With PBEsol, we obtain for the band of the rock of CH3 bonded to C (mixed with the C-C stretch of CH3 bonded to C; the highest in wavenumber of 3 such; one mode per cell) at the reacting site before the step O-SiH2(NHtBu)* + H2O → O-SiH2(OH)* + tBuNH2 (earlier: SiH2(NHtBu)2 binds at O-H and loses NHtBu as tBuNH2) on amorphous InGaZnO4 with 6.9 OH per nm² (1.2 nm² cell) (remark: such values missed their lab check in r2SCAN+rVV10; one small patch, and a learned potential made the glass) a harmonic wavenumber of 1181 cm-1. Calculations on a Ga atom (bonded to 4 O at 1.81 to 1.88 Å) (the lower in coupling of 2 such) in amorphous In-Ga-Zn oxide (In:Ga:Zn = 3:2:1) (defect-free, quenched sample 4) with r2SCAN (remark: such values missed their lab check; a learned potential made the glass) yield a quadrupole coupling C_Q of ⁷¹Ga of -11.3 MHz and a field-gradient asymmetry η of 0.88. Calculations on SiH3CH3 adsorbed on Si-terminated tetragonal WSi2(112) precovered with 16.9 F per nm² (1.24 nm² cell) with RPBE//rev-vdW-DF2 (remark: the same calculation in rev-vdW-DF2 missed its lab check on clean surfaces; the surface itself rearranges; the layer rearranges into a lower form than its reference; the layer has a lower arrangement that the search missed; may include a further rebuilding of the surface) yield an adsorption energy (negative if bound) of 0.20 eV and a change in adsorption energy from the clean surface (positive if weaker) of 0.05 eV. Calculations on Ar_{i} diffusion in TiAlN2 [I41/amd, no. 141] (ground state Ar_N with the N atom pushed out, fast direction lying in (001), p(Ar) = 1 bar, infinite dilution, compound formation suppressed) with r²SCAN+rVV10 + harmonic transition-state theory on rescaled r²SCAN geometries and vibrations (remark: not checked against measurements; the small cell strains the interstitial, raising its energy; the small cell strains the saddle, raising its energy) yield a log10 of the permeability in atoms/(m s) (100 °C) of -209.4, a log10 of the permeability in atoms/(m s) (400 °C) of -109.4 and a log10 of the permeability in atoms/(m s) (800 °C) of -63.0. Calculations on the etch step (*Ge)(*GeH)2Ge(OCH3) + HF(g) → (*Ge)(*GeH)GeF(OCH3) + *GeH2 (HF breaking the Ge-Ge chain bond) on (110)-oriented germanium in which every top surface atom carries one H atom (1.36 nm² supercell) with r²SCAN+rVV10 (remark: its k-points omit Γ, so the gap may be too wide) yield a highest occupied level of the slab (before the step, relative to vacuum) of -4.85 eV and a lowest unoccupied level of the slab (before the step, relative to vacuum) of -2.71 eV. With HSE06, we obtain for K on Al's site in wurtzite AlN [P63mc] (charge +1, spin 3/2, about C3v symmetry, nucleus: Al with 4 N at 1.88 to 1.90 Å, 3.25 Å from the atom with the most spin, mean of 3 alike) (remark: a state with opposed spins is lower; the ground state is unsure) a quadrupole coupling eQVzz/h of ²⁷Al of 1.80 MHz, a field-gradient asymmetry η of 0.42 and a net spin on the atom (in its Voronoi cell) of -0.001 electrons. Calculations on the Si_{C}–C_{Si} complex in 4H-silicon carbide (4H polytype, charge +1, spin 1/2, on the hexagonal site of C and the quasi-cubic site of Si, about Cs symmetry, nucleus: Si with 3 C at 1.86 to 1.87 Å and 1 Si at 2.21 Å, 2.21 Å from the atom with the most spin) with HSE06 yield a net spin on the atom (in its Voronoi cell) of 0.002 electrons, a net s spin on the atom (in its PAW sphere) of -0.001 electrons, a net p spin on the atom (in its PAW sphere) of -0.003 electrons and a net d spin on the atom (in its PAW sphere) of 0.003 electrons. With HSE06 ΔSCF on r²SCAN+rVV10 geometries, we obtain for a surface O atom (bonded to 2 H and Hf; donating an H bond to O; 0.1 Å above the adsorbate-free surface's top heavy atom) beside intact adsorbed SnCl4 on hydroxylated (-111) surface of monoclinic HfO2 with 2.3 terminal and 2.3 bridging OH groups per nm² (θ = 0.76 nm⁻²) (remark: its lab check passed, but had no case like this; a bond of the surface opens) a core-level O 1s binding energy (from the vacuum level of the adsorbate-free surface, calibrated to one measured line) of 538.85 eV and a core-level O 1s binding-energy shift (relative to the substrate's own line) of 3.65 eV.